{"formula": "ZrSeTe", "sg": "P1", "xc": "vdW-DF-C09", "average DOS within approximately ±0.4 eV of the Fermi level [states/eV per atom]": 0.223}
{"formula": "Ca2TaO3", "sg": "Immm", "xc": "r²SCAN", "V/N [A^3/atom]": 12.3}
{"formula": "CrIr2", "sg": "C2/m", "xc": "PBEsol+DMFT", "maximum long-time d-shell magnetic moment in the paramagnetic phase [μ_B]": 0.365, "instantaneous d-shell moment (maximum over sites) [μ_B]": 2.070, "m*/m_band": 1.205}
{"formula": "MgCd3Se4", "sg": "C2/m", "case": "uniaxial [100] strain of +1%", "xc": "HSE06", "V/N [A^3/atom]": 22.5}
{"formula": "Cd4HgSe2Te3", "sg": "R3m", "case": "+1.2% uniaxial strain along [11-20]", "xc": "r²SCAN", "ΔE vs. the undeformed cell [meV atom⁻¹]": 0.525, "tension-positive uniaxial stress [GPa]": 0.482}
{"formula": "LiScTiCoCu2Al3", "sg": "Pm", "xc": "PBEsol", "softest optical mode frequency at q = 0 (negative if unstable) [cm^-1]": 115.2}
{"formula": "Ba2CdPb7", "sg": "P-4m2", "xc": "r²SCAN", "V/N [A^3/atom]": 35.7}
{"formula": "Rh3PO7", "sg": "R3m", "xc": "SevenNet-0 (machine-learned potential)", "remark": "without LO-TO splitting", "highest-frequency Γ mode without LO–TO splitting [cm^-1]": 1082}
{"formula": "Cu3NbTe4", "sg": "I-42m", "xc": "HSE06", "V/N [A^3/atom]": 27.4}
{"formula": "ZrRh6Ga", "sg": "P4/mmm", "xc": "PET-OMat-S (machine-learned potential)", "single-crystal elastic constant C44 [GPa]": 125.6, "Poisson's ratio (Voigt–Reuss–Hill average)": 0.324, "longitudinal sound velocity vl (polycrystalline) [km s⁻¹]": 5.327, "transverse wave speed cT in a polycrystalline solid [km s⁻¹]": 2.720, "elastic Debye temperature θD [K]": 368.9}
{"formula": "CdS", "sg": "R3m", "case": "at 6 GPa", "experiment": "CdS (P63mc) at ambient pressure: electron mass 0.2 m_e (at Γ)", "xc": "r2SCAN+SOC", "average electron effective mass [m_e]": 0.17}
{"formula": "Sr3HfSnO7", "sg": "I4mm", "xc": "MACE-MPA-0+D3(BJ) (machine-learned potential)", "single-crystal elastic constant C44 [GPa]": 66.54, "Poisson's ratio (Voigt–Reuss–Hill average)": 0.262, "longitudinal sound velocity vl (polycrystalline) [km s⁻¹]": 6.144, "transverse wave speed cT in a polycrystalline solid [km s⁻¹]": 3.492, "elastic Debye temperature θD [K]": 473.5}